DFT results

Compound	Case	Theory	Remark	Result
isolated slab with 6 metal-atom layers built from bulk ferroelectric Pca21 ZrO2 in the (001) orientation	[001] polar axis, fluorine replacing oxygen 2 for 1, 2 O replaced per 27 Å² on each face, face polarity from the unrelaxed cut	r2SCAN+rVV10	not checked against measurements; the film left that phase as it relaxed, and what it became depends on the search; the k-mesh can miss a band edge	ionization energy at the positive polar face 7.91 eV; ionization energy of the negative polar surface 7.91 eV; electron affinity (positive polarization face) 3.46 eV; EA (negative polar face) 3.46 eV; computed VBM–CBM gap (counting any surface states) 4.46 eV
free-standing (001) slab of monoclinic (P21/c) HfO2 with 6 cation layers	F substituted for O at 2 F per O, 2 O replaced per 26 Å² on each face	r2SCAN+rVV10	the same calculation in HSE06 missed its lab check; the k-mesh can miss a band edge	depth of the bulk valence band maximum below the average of the two surface vacuum levels 9.49 eV
unsupported 6-cation-layer Hf0.5Zr0.5O2 (010) slab cleaved from the antipolar Pbca phase	indexing cell: 10.0 × 5.2 × 5.1 Å, cation order: alternating Hf/Zr planes, adsorbates: none	one-shot HSE06 on r2SCAN+rVV10 orbitals and geometries	not checked against measurements; the k-mesh can miss a band edge	ionization energy of the surface with the higher vacuum level 9.08 eV; ionisation energy on the lower-vacuum-level side 8.18 eV; electron affinity of the surface with the higher vacuum level 4.34 eV; electron affinity E_ea of the termination with the lower vacuum energy 3.44 eV; computed VBM–CBM gap (counting any surface states) 4.74 eV